Relaxed structures from a DFT study of these cases:
- a Si vacancy with added H near the interface of SiO2 on Si(001) (model 2)
- a Si vacancy near the interface of SiO2 on Si(001) (model 2)

They can include metastable forms and reference structures, such as a clean host or a free molecule. Learned potentials proposed many of the starting structures, and made any amorphous part.

A periodic cell (H6O84Si166, charge -1, net moment 1 μB), relaxed in r2SCAN:
256
Lattice="12.1738 0 0 0 12.1738 0 0.0833 -0.0539 29.9199" pbc="T T T"
H 12.073 8.16 0.068
Si 9.023 6.924 0.219
Si 7.004 10.724 0.558
Si 4.077 5.224 0.667
O 7.808 7.908 0.677
Si 0.891 0.401 0.854
O 8.559 5.548 0.936
H 3.482 1.212 1.127
Si 10.022 2.995 1.119
O 3.827 6.774 1.062
Si 11.116 7.737 1.105
Si 4.87 1.734 1.231
Si 12.16 4.081 1.237
O 2.002 11.407 1.153
Si 10.87 11.63 1.292
O 2.943 9.08 1.887
Si 7.277 8.819 1.959
Si 6.106 0.031 2.229
Si 1.089 2.323 2.331
Si 8.691 4.577 2.255
Si 4.7 3.739 2.377
Si 3.498 7.629 2.419
Si 9.873 1.136 2.507
Si 12.009 6.053 2.479
Si 10.946 9.635 2.486
Si 2.47 10.544 2.464
Si 5.54 7.981 3.52
Si 6.693 4.253 3.56
Si 8.984 9.172 3.645
Si 4.307 11.476 3.629
Si 7.88 0.646 3.661
Si 2.92 2.993 3.698
Si 1.751 6.664 3.715
Si 10.226 5.452 3.841
Si 0.592 10.209 3.841
Si 11.596 1.804 3.904
Si 6.08 6.11 4.919
Si 3.632 1.146 4.993
Si 7.254 2.456 5.024
Si 4.889 9.694 5.032
Si 8.441 10.979 5.044
Si 2.344 4.827 5.065
Si 9.589 7.338 5.073
Si 12.175 12.092 5.148
Si 10.916 3.648 5.184
Si 1.173 8.417 5.181
Si 4.237 5.466 6.329
Si 1.846 0.552 6.436
Si 5.429 1.801 6.388
Si 7.803 6.693 6.435
Si 3.049 9.082 6.419
Si 6.649 10.34 6.428
Si 10.289 11.53 6.428
Si 9.057 3.028 6.456
Si 0.569 4.263 6.503
Si 11.454 7.882 6.456
Si 4.821 3.643 7.739
Si 9.691 1.186 7.787
Si 1.202 2.39 7.789
Si 8.441 4.866 7.802
Si 12.094 6.082 7.837
Si 3.62 7.261 7.761
Si 7.223 8.521 7.804
Si 10.891 9.722 7.811
Si 2.425 10.907 7.793
Si 6.024 12.144 7.783
Si 7.864 0.569 9.121
Si 11.541 1.778 9.144
Si 3.01 3.028 9.146
Si 1.78 6.708 9.147
Si 0.574 10.333 9.148
Si 6.615 4.243 9.154
Si 10.273 5.457 9.178
Si 5.392 7.91 9.156
Si 9.06 9.117 9.155
Si 4.21 11.526 9.179
Si 3.608 1.188 10.523
Si 7.218 2.367 10.469
Si 10.913 3.605 10.492
Si 2.385 4.87 10.487
Si 6.004 6.098 10.501
Si 9.68 7.311 10.517
Si 1.169 8.528 10.535
Si 8.48 10.95 10.518
Si 12.163 12.145 10.546
Si 4.759 9.696 10.57
Si 9.056 2.948 11.785
Si 0.561 4.266 11.841
Si 7.833 6.729 11.833
Si 6.618 10.376 11.832
Si 1.818 0.582 11.938
Si 5.42 1.786 11.892
Si 4.197 5.464 11.877
Si 11.501 7.943 11.883
Si 10.329 11.526 11.9
Si 2.936 9.07 12.001
Si 8.38 4.794 13.032
Si 9.689 1.18 13.225
Si 1.278 2.497 13.213
Si 4.816 3.634 13.213
Si 12.061 6.091 13.188
Si 7.247 8.603 13.178
Si 10.937 9.736 13.342
Si 5.984 12.124 13.281
Si 3.5 7.167 13.354
Si 2.391 10.928 13.393
Si 10.135 5.425 14.36
Si 11.573 1.917 14.458
Si 6.666 4.255 14.51
Si 5.434 7.932 14.491
Si 7.839 0.539 14.587
Si 3.047 3.187 14.644
Si 9.034 9.209 14.641
Si 1.605 6.514 14.757
Si 0.558 10.377 14.815
Si 4.242 11.488 14.793
Si 9.217 7.117 15.693
Si 7.392 2.458 15.841
Si 10.988 3.78 15.784
Si 6.268 6.194 15.776
Si 3.667 1.329 15.929
Si 12.146 0.239 15.98
Si 1.2 8.437 16.101
Si 4.912 9.548 16.14
Si 8.497 11.023 16.133
O 7.776 6.665 16.363
Si 0.708 5.045 16.553
Si 4.195 6.028 16.816
O 10.292 7.267 16.902
Si 9.374 2.659 17.142
Si 10.12 0.324 17.202
Si 5.558 1.973 17.199
Si 1.738 1.19 17.255
Si 11.862 7.095 17.331
Si 3.287 8.191 17.285
Si 6.835 9.951 17.544
O 5.309 3.32 18.07
Si 1.456 3.428 18.141
O 5.967 0.829 18.282
H 2.022 0.297 18.403
Si 4.291 4.494 18.527
O 9.065 3.384 18.603
O 10.653 9.968 18.678
O 2.857 3.804 18.893
O 11.678 7.469 18.919
O 3.045 8.418 18.911
Si 6.022 11.566 19.005
Si 10.682 11.512 19.223
O 0.318 3.482 19.331
Si 7.498 8.451 19.39
O 6.527 7.138 19.537
O 9.085 8.033 19.512
Si 10.618 8.564 19.488
O 4.55 11.21 19.597
O 4.921 5.046 19.92
O 12.15 11.834 19.858
Si 8.977 3.097 20.19
O 6.971 11.662 20.319
O 9.608 11.72 20.432
O 8.103 1.777 20.461
Si 3.034 8.256 20.52
Si 5.531 6.378 20.58
H 7.213 9.255 20.597
O 2.453 0.011 20.783
O 10.442 2.765 20.773
Si 12.02 3.068 20.818
O 11.268 8.959 20.922
Si 8.238 0.243 20.951
O 8.336 4.345 21.003
O 4.281 7.331 21
O 1.59 7.725 21.04
Si 3.706 11.188 20.966
Si 0.883 0.188 21.092
O 3.179 9.695 21.231
O 0.62 1.755 21.33
Si 0.185 8.104 21.761
O 0.088 4.21 21.919
O 6.384 5.888 21.88
O 11.571 6.731 22.052
O 4.599 11.598 22.247
Si 7.397 4.691 22.284
H 8.198 0.151 22.414
O 0.572 11.552 22.443
O 6.632 3.327 22.726
Si 11.97 5.436 22.903
O 0.433 8.985 23.099
O 8.262 5.156 23.582
Si 0.105 10.501 23.555
O 4.991 1.524 23.697
O 1.138 5.792 23.712
Si 4.632 -0.04 23.761
O 10.699 10.767 23.8
O 10.833 5.193 24.008
Si 6.12 2.593 24.072
O 3.189 11.937 24.461
Si 9.433 4.737 24.622
O 5.732 11.376 24.656
O 9.543 3.128 24.775
O 8.215 10.587 24.791
O 7.314 1.812 24.854
O 5.588 6.317 24.934
O 0.927 10.734 24.941
O 5.467 3.707 25.033
O 3.212 5.19 25.008
O 6.315 8.846 24.952
Si 9.724 11.072 25.048
Si 1.628 5.381 25.178
O 9.642 0.505 25.295
Si 6.735 10.35 25.366
Si 8.808 1.88 25.482
Si 4.725 5.055 25.473
Si 2.396 11.057 25.547
O 0.944 3.956 25.593
Si 6.017 7.562 25.867
O 3.239 9.719 25.903
O 9.196 5.439 26.072
O 1.26 6.586 26.207
O 10.315 10.156 26.24
O 2.903 2.509 26.533
O 7.337 7.2 26.728
O 0.444 1.54 26.829
Si 1.354 2.906 26.763
O 4.806 7.883 26.889
O 6.674 10.49 26.999
O 2.212 11.812 26.967
O 8.719 2.212 27.059
O 4.731 5.117 27.092
H 3.588 2.57 27.207
Si 8.257 5.989 27.274
Si 3.698 8.979 27.279
O 12.009 8.478 27.506
Si 1.076 7.401 27.597
Si 11.134 9.859 27.586
Si 0.903 0.233 27.706
O 7.294 4.771 27.765
O 2.411 8.263 27.942
O 12.035 11.181 27.861
O 5.42 2.878 28.087
O 1.103 3.683 28.143
Si 5.753 4.473 28.147
O 5.494 0.257 28.271
O 4.409 10.015 28.316
Si 5.824 10.829 28.368
O 9.27 0.135 28.516
O 9.115 6.567 28.528
Si 8.845 1.698 28.568
O 0.892 6.258 28.748
O 10.008 9.777 28.776
Si 5.837 1.637 29.059
O 1.219 0.762 29.207
O 7.428 1.779 29.339
Si 1.276 4.764 29.31
O 9.841 2.637 29.426
O 5.454 5.103 29.597
Si 9.377 11.073 29.602
O 2.849 4.691 29.756

A periodic cell (H6O84Si166, charge +2), relaxed in r2SCAN:
256
Lattice="12.1738 0 0 0 12.1738 0 0.0833 -0.0539 29.9199" pbc="T T T"
H 12.097 8.172 0.079
Si 9.029 6.928 0.209
Si 7.001 10.732 0.544
Si 4.083 5.234 0.656
O 7.817 7.909 0.688
Si 0.894 0.407 0.842
O 8.573 5.552 0.936
H 3.484 1.215 1.144
Si 10.033 2.999 1.11
O 3.837 6.782 1.068
Si 11.121 7.743 1.095
Si 4.872 1.74 1.221
Si 12.17 4.085 1.222
O 2.001 11.414 1.158
Si 10.872 11.637 1.287
Si 7.275 8.831 1.944
O 2.938 9.084 1.904
Si 6.111 0.035 2.217
Si 8.695 4.58 2.247
Si 1.093 2.328 2.321
Si 4.703 3.745 2.367
Si 3.501 7.634 2.414
Si 9.875 1.139 2.506
Si 12.013 6.056 2.468
Si 10.942 9.635 2.479
Si 2.47 10.552 2.462
Si 6.694 4.256 3.549
Si 5.546 7.988 3.52
Si 8.981 9.178 3.644
Si 4.315 11.484 3.622
Si 7.882 0.65 3.655
Si 2.925 2.998 3.686
Si 1.749 6.662 3.711
Si 10.233 5.455 3.836
Si 0.584 10.216 3.839
Si 11.602 1.813 3.895
Si 6.083 6.114 4.907
Si 3.632 1.149 4.983
Si 7.253 2.461 5.013
Si 4.891 9.7 5.025
Si 8.441 10.984 5.04
Si 2.35 4.826 5.058
Si 9.591 7.342 5.063
Si 12.166 12.095 5.144
Si 10.923 3.652 5.178
Si 1.175 8.416 5.171
Si 4.24 5.472 6.318
Si 1.847 0.559 6.425
Si 5.431 1.804 6.376
Si 9.054 3.031 6.443
Si 7.799 6.699 6.428
Si 11.454 7.886 6.449
Si 3.048 9.087 6.41
Si 6.652 10.344 6.424
Si 10.287 11.532 6.429
Si 0.572 4.269 6.497
Si 4.824 3.647 7.724
Si 9.682 1.194 7.778
Si 1.2 2.391 7.778
Si 8.444 4.871 7.784
Si 12.097 6.087 7.828
Si 3.625 7.264 7.752
Si 7.233 8.527 7.798
Si 10.892 9.722 7.809
Si 2.42 10.907 7.784
Si 6.021 12.149 7.775
Si 7.86 0.563 9.118
Si 11.535 1.781 9.129
Si 3.013 3.03 9.128
Si 6.613 4.247 9.143
Si 1.781 6.717 9.132
Si 5.394 7.92 9.143
Si 0.584 10.327 9.147
Si 10.265 5.466 9.163
Si 9.068 9.111 9.157
Si 4.212 11.524 9.168
Si 3.603 1.19 10.506
Si 7.224 2.38 10.46
Si 10.893 3.608 10.464
Si 2.387 4.873 10.461
Si 6.024 6.111 10.484
Si 9.691 7.307 10.523
Si 1.174 8.52 10.54
Si 8.485 10.949 10.51
Si 12.137 12.14 10.529
Si 4.765 9.696 10.569
Si 9.058 2.944 11.789
Si 0.544 4.283 11.794
Si 4.194 5.494 11.84
Si 7.839 6.733 11.837
Si 6.63 10.373 11.824
Si 1.824 0.53 11.903
Si 5.422 1.75 11.881
Si 11.516 7.929 11.897
Si 10.328 11.51 11.902
Si 2.943 9.072 11.997
Si 8.393 4.796 13.028
Si 1.16 2.465 13.127
Si 9.677 1.163 13.217
Si 4.878 3.688 13.162
Si 12.077 6.066 13.2
Si 7.272 8.614 13.18
Si 10.934 9.721 13.346
Si 6.002 12.115 13.284
Si 3.534 7.178 13.354
Si 2.378 10.911 13.398
Si 3.112 2.803 14.332
Si 10.145 5.413 14.375
Si 11.544 1.871 14.486
Si 6.696 4.242 14.535
Si 5.449 7.978 14.489
Si 7.85 0.527 14.598
Si 9.043 9.207 14.665
Si 1.648 6.473 14.779
Si 0.548 10.354 14.816
Si 4.249 11.46 14.766
Si 6.278 6.218 15.738
Si 9.221 7.106 15.702
Si 10.987 3.76 15.788
Si 7.422 2.441 15.856
Si 12.135 0.198 16.002
Si 3.668 1.276 15.978
Si 1.196 8.41 16.098
Si 4.939 9.581 16.167
Si 8.502 11.02 16.154
O 7.767 6.657 16.363
Si 0.702 4.995 16.616
O 10.309 7.209 16.901
Si 4.244 6.172 16.97
Si 10.121 0.303 17.238
Si 5.587 1.977 17.205
Si 9.395 2.646 17.183
Si 1.717 1.148 17.284
Si 3.248 8.315 17.325
Si 11.867 7.079 17.363
Si 6.846 9.981 17.579
O 5.298 3.373 17.978
Si 1.444 3.368 18.207
O 5.925 0.86 18.321
H 2.082 0.235 18.392
O 9.092 3.39 18.619
Si 4.281 4.475 18.573
O 10.635 9.952 18.696
O 2.867 3.761 18.904
O 11.676 7.466 18.93
O 3.028 8.484 18.939
Si 6.014 11.587 19.045
Si 10.683 11.49 19.263
O 0.319 3.427 19.38
Si 7.491 8.441 19.411
O 6.481 7.149 19.503
O 9.072 8.005 19.494
Si 10.602 8.551 19.518
O 4.548 11.201 19.609
O 12.16 11.823 19.849
O 4.94 5.041 19.923
Si 8.974 3.104 20.218
O 6.982 11.664 20.334
O 8.1 1.775 20.436
O 9.608 11.72 20.455
Si 5.528 6.388 20.601
Si 3.019 8.284 20.562
H 7.214 9.239 20.621
O 2.45 0.007 20.762
O 10.431 2.764 20.809
Si 12.011 3.034 20.886
O 11.24 8.942 20.946
Si 8.242 0.257 20.978
O 8.318 4.355 21
O 4.254 7.317 20.98
O 1.57 7.759 21.042
Si 3.712 11.204 20.996
Si 0.884 0.151 21.113
O 3.207 9.705 21.279
O 0.593 1.708 21.377
Si 0.161 8.086 21.793
O 6.397 5.913 21.877
O 0.113 4.183 21.957
O 11.574 6.69 22.017
O 4.612 11.649 22.248
Si 7.398 4.703 22.304
H 8.2 0.186 22.438
O 0.596 11.466 22.426
O 6.618 3.347 22.729
Si 11.979 5.428 22.921
O 0.39 8.941 23.142
O 8.272 5.17 23.583
Si 0.098 10.472 23.583
O 4.976 1.554 23.717
O 1.144 5.819 23.712
Si 4.63 -0.012 23.779
O 10.699 10.784 23.804
O 10.837 5.199 24.015
Si 6.118 2.612 24.088
O 3.18 11.936 24.451
Si 9.439 4.745 24.633
O 5.734 11.399 24.659
O 7.319 1.819 24.844
O 9.543 3.136 24.776
O 8.214 10.602 24.785
O 5.591 6.335 24.935
O 6.309 8.865 24.947
O 3.221 5.199 24.998
O 0.931 10.721 24.953
O 5.489 3.731 25.053
Si 9.722 11.083 25.055
Si 1.639 5.395 25.178
O 9.644 0.516 25.302
Si 6.735 10.365 25.362
Si 8.808 1.889 25.483
Si 4.729 5.075 25.48
O 0.947 3.97 25.582
Si 2.401 11.058 25.552
Si 6.023 7.581 25.867
O 3.251 9.727 25.909
O 9.204 5.45 26.076
O 1.273 6.595 26.211
O 10.313 10.163 26.242
O 2.907 2.52 26.51
Si 1.358 2.915 26.747
O 7.349 7.221 26.721
O 0.444 1.552 26.825
O 4.82 7.896 26.899
O 6.678 10.505 26.998
O 2.213 11.822 26.966
O 8.709 2.221 27.061
O 4.727 5.137 27.099
H 3.585 2.557 27.191
Si 8.259 6.008 27.268
Si 3.704 8.985 27.284
O 12.015 8.487 27.511
Si 1.084 7.412 27.596
Si 11.141 9.866 27.582
Si 0.902 0.243 27.698
O 7.298 4.791 27.766
O 12.033 11.194 27.865
O 2.418 8.271 27.95
O 5.429 2.894 28.086
O 1.116 3.691 28.132
Si 5.759 4.49 28.142
O 5.493 0.271 28.271
O 4.41 10.026 28.325
Si 5.818 10.843 28.354
O 9.274 0.141 28.518
O 9.121 6.581 28.526
Si 8.843 1.704 28.565
O 0.895 6.271 28.753
O 10.017 9.779 28.781
Si 5.844 1.651 29.049
O 1.22 0.772 29.205
Si 1.285 4.775 29.291
O 7.433 1.78 29.351
O 9.846 2.636 29.427
O 5.464 5.11 29.602
Si 9.379 11.074 29.59
O 2.85 4.699 29.765

A periodic cell (H6O84Si166), relaxed in r2SCAN:
256
Lattice="12.1738 0 0 0 12.1738 0 0.0833 -0.0539 29.9199" pbc="T T T"
H 12.102 8.174 0.08
Si 9.041 6.937 0.214
Si 7.014 10.73 0.554
Si 4.079 5.221 0.654
O 7.823 7.908 0.692
Si 0.89 0.4 0.867
O 8.59 5.55 0.921
H 3.484 1.217 1.132
Si 10.022 2.997 1.114
O 3.838 6.772 1.058
Si 11.134 7.744 1.104
Si 4.873 1.738 1.22
Si 12.163 4.077 1.232
O 2.008 11.41 1.154
Si 10.876 11.627 1.307
O 2.952 9.082 1.888
Si 7.286 8.828 1.961
Si 6.112 0.036 2.223
Si 8.701 4.589 2.248
Si 1.093 2.327 2.335
Si 4.705 3.741 2.369
Si 3.508 7.629 2.411
Si 9.877 1.142 2.509
Si 12.019 6.053 2.474
Si 10.955 9.632 2.496
Si 2.479 10.545 2.462
Si 5.547 7.988 3.519
Si 6.698 4.263 3.551
Si 4.316 11.482 3.625
Si 7.884 0.653 3.659
Si 2.928 2.999 3.695
Si 1.76 6.667 3.711
Si 8.991 9.179 3.651
Si 10.236 5.464 3.84
Si 0.602 10.215 3.843
Si 11.6 1.812 3.904
Si 6.089 6.118 4.916
Si 3.64 1.152 4.987
Si 7.262 2.467 5.019
Si 4.894 9.702 5.029
Si 8.45 10.989 5.045
Si 2.354 4.833 5.062
Si 9.6 7.35 5.08
Si 12.183 12.101 5.146
Si 10.924 3.659 5.183
Si 1.183 8.422 5.179
Si 4.246 5.476 6.326
Si 1.856 0.562 6.431
Si 5.436 1.811 6.383
Si 7.811 6.702 6.435
Si 3.055 9.091 6.417
Si 6.654 10.352 6.424
Si 10.298 11.541 6.428
Si 9.065 3.038 6.455
Si 0.578 4.274 6.5
Si 11.467 7.901 6.463
Si 4.829 3.653 7.734
Si 9.702 1.197 7.785
Si 1.213 2.4 7.782
Si 8.45 4.874 7.803
Si 12.104 6.095 7.835
Si 3.629 7.273 7.759
Si 7.231 8.535 7.798
Si 10.908 9.747 7.822
Si 2.433 10.918 7.791
Si 6.029 12.156 7.781
Si 7.873 0.577 9.116
Si 11.557 1.787 9.14
Si 3.018 3.04 9.141
Si 1.788 6.725 9.143
Si 9.068 9.136 9.148
Si 6.621 4.252 9.152
Si 10.285 5.468 9.176
Si 5.4 7.926 9.15
Si 0.593 10.366 9.169
Si 4.214 11.536 9.178
Si 3.613 1.201 10.521
Si 7.232 2.376 10.465
Si 10.929 3.609 10.482
Si 2.392 4.884 10.478
Si 6.013 6.115 10.491
Si 9.685 7.329 10.501
Si 1.178 8.544 10.538
Si 8.491 10.966 10.517
Si 12.18 0.011 10.58
Si 4.769 9.708 10.572
Si 9.079 2.947 11.772
Si 0.57 4.287 11.836
Si 7.843 6.744 11.818
Si 6.63 10.385 11.833
Si 5.434 1.766 11.879
Si 4.201 5.489 11.861
Si 11.495 7.972 11.871
Si 10.334 11.543 11.909
Si 1.851 0.633 11.986
Si 2.943 9.091 12.006
Si 8.418 4.807 12.991
Si 9.699 1.195 13.234
Si 4.879 3.655 13.162
Si 12.029 6.107 13.155
Si 7.261 8.61 13.172
Si 1.295 2.58 13.28
Si 10.931 9.748 13.347
Si 5.998 12.123 13.296
Si 3.487 7.174 13.355
Si 2.396 10.946 13.411
Si 10.132 5.436 14.359
Si 11.58 1.934 14.482
Si 6.72 4.242 14.455
Si 5.438 7.943 14.471
Si 7.849 0.547 14.604
Si 3.193 3.206 14.669
Si 1.544 6.533 14.719
Si 9.033 9.213 14.657
Si 0.549 10.395 14.815
Si 4.249 11.482 14.81
Si 6.269 6.166 15.698
Si 9.194 7.112 15.7
Si 7.399 2.478 15.84
Si 10.969 3.794 15.794
Si 12.137 0.244 15.994
Si 3.695 1.328 15.997
Si 1.15 8.431 16.081
Si 4.913 9.509 16.164
Si 8.491 11.023 16.151
O 7.742 6.646 16.348
Si 0.679 5.062 16.564
Si 4.166 5.848 16.711
O 10.251 7.235 16.928
Si 10.112 0.329 17.221
Si 5.606 1.97 17.239
Si 9.368 2.664 17.159
Si 3.241 8.083 17.215
Si 1.723 1.199 17.268
Si 11.827 7.097 17.34
Si 6.839 9.93 17.569
O 6.111 0.807 18.25
O 5.316 3.263 18.179
Si 1.428 3.43 18.15
H 2.025 0.319 18.421
Si 4.277 4.445 18.547
O 9.05 3.382 18.615
O 10.656 9.983 18.693
O 2.832 3.787 18.906
O 11.676 7.485 18.922
O 3.06 8.19 18.855
Si 6.053 11.566 19.022
Si 10.682 11.526 19.246
O 0.278 3.487 19.316
Si 7.508 8.444 19.416
O 6.528 7.134 19.531
O 9.097 8.046 19.544
Si 10.628 8.583 19.513
O 4.545 11.312 19.566
O 4.86 5.114 19.895
O 12.148 11.867 19.869
Si 8.963 3.095 20.206
O 6.974 11.645 20.353
O 8.091 1.772 20.473
Si 3.024 8.213 20.48
O 9.607 11.724 20.451
Si 5.526 6.4 20.593
H 7.202 9.243 20.619
O 2.448 0.06 20.789
O 10.429 2.76 20.783
Si 12 3.092 20.82
O 11.304 8.983 20.929
Si 3.681 11.208 20.923
Si 8.238 0.244 20.98
O 8.33 4.352 21.004
O 4.305 7.38 21.035
O 1.595 7.695 21.044
O 3.112 9.715 21.04
Si 0.878 0.226 21.109
O 0.62 1.795 21.337
Si 0.207 8.121 21.782
O 0.071 4.265 21.879
O 6.373 5.877 21.874
O 11.56 6.776 22.098
O 4.553 11.505 22.246
Si 7.393 4.688 22.293
H 8.204 0.158 22.442
O 0.567 11.594 22.459
O 6.634 3.318 22.713
Si 11.961 5.456 22.911
O 0.485 9.026 23.096
O 5.014 1.482 23.624
O 8.253 5.156 23.588
Si 0.112 10.529 23.566
O 1.138 5.786 23.714
Si 4.638 12.099 23.739
O 10.701 10.76 23.808
Si 6.112 2.57 24.05
O 10.822 5.173 24
O 3.209 11.955 24.484
Si 9.424 4.739 24.634
O 5.742 11.35 24.632
O 7.302 1.796 24.843
O 9.52 3.13 24.804
O 8.218 10.557 24.794
O 5.575 6.285 24.927
O 6.301 8.823 24.941
O 5.43 3.669 25.001
O 3.196 5.161 25.037
O 0.925 10.775 24.955
Si 9.72 11.064 25.055
Si 1.616 5.378 25.187
O 9.626 0.499 25.29
Si 6.733 10.321 25.359
Si 8.787 1.87 25.491
Si 4.717 5.02 25.481
O 0.898 3.972 25.603
Si 2.394 11.084 25.562
Si 5.997 7.537 25.856
O 3.211 9.743 25.939
O 9.202 5.467 26.07
O 1.258 6.592 26.204
O 10.318 10.162 26.252
O 2.844 2.518 26.473
Si 1.292 2.891 26.746
O 7.317 7.2 26.727
H 3.194 1.669 26.753
O 0.373 1.53 26.856
O 4.774 7.868 26.862
O 6.66 10.478 26.991
O 2.221 11.903 26.959
O 8.681 2.181 27.071
O 4.769 5.098 27.092
Si 8.264 6.012 27.277
Si 3.685 8.966 27.291
O 11.993 8.451 27.504
Si 1.068 7.388 27.602
Si 11.135 9.836 27.592
Si 0.874 0.233 27.723
O 7.33 4.787 27.789
O 12.077 11.132 27.867
O 2.397 8.256 27.957
O 5.542 2.86 28.077
O 1.089 3.668 28.135
Si 5.789 4.455 28.148
O 5.465 0.24 28.266
O 4.412 9.988 28.331
Si 5.819 10.817 28.366
O 9.343 0.121 28.508
O 9.127 6.609 28.52
Si 8.853 1.666 28.576
O 0.881 6.242 28.746
O 10.02 9.762 28.79
Si 5.858 1.615 29.053
O 1.199 0.763 29.218
Si 1.276 4.747 29.3
O 7.451 1.656 29.376
O 9.824 2.641 29.425
O 5.459 5.086 29.595
Si 9.396 11.066 29.606
O 2.845 4.691 29.756
